First-principles data

gaseous TiCl3⁻, triplet, anion of: titanium trichloride
functional: ωB97X-D3(BJ)
zero-point energy: 0.080 eV

indium gallium oxide (amorphous, 3 In per 1 Ga), In atom (bonded to 4 O; 2.87 Å from the defect) at an O vacancy (charge 0; the missing O was bonded to 2 In and 1 Ga; nearest metals Ga at 1.6 Å, In at 2.0 Å, In at 2.6 Å, In at 2.9 Å and In at 3.7 Å)
functional: HSE06 on r²SCAN geometries
remark: such values missed their lab check, which had only other elements; a learned potential made the glass
¹¹⁵In NMR quadrupolar coupling parameter C_Q: -287 MHz

tetragonal YNi₂Si₂ in #139
functional: LAK
remark: not checked against measurements
ballistic conductance per unit area across the (001) plane: 0.773 ×10¹⁵ S/m²
ballistic conductance per unit area across the (100) plane: 0.671 ×10¹⁵ S/m²
ballistic conductance per unit area across the (110) plane: 0.638 ×10¹⁵ S/m²
ballistic conductance per unit area across the (101) plane: 0.712 ×10¹⁵ S/m²
ballistic conductance per unit area across the (111) plane: 0.666 ×10¹⁵ S/m²
⟨G/A⟩ in the ballistic limit, averaged over all plane normals: 0.720 ×10¹⁵ S/m²

gaseous Hf(MeCp)(OEt)3
functional: PBE0-D3(BJ)
shortest Hf-C bond length (center to ligand): 2.507 Å
longest Hf-C bond length, centre to ligand: 2.533 Å
central-atom-to-ligand Hf-O distance: 1.927 Å
IAO partial charge of the central Hf atom: 1.48 e
QTAIM charge on the central Hf: 2.55 e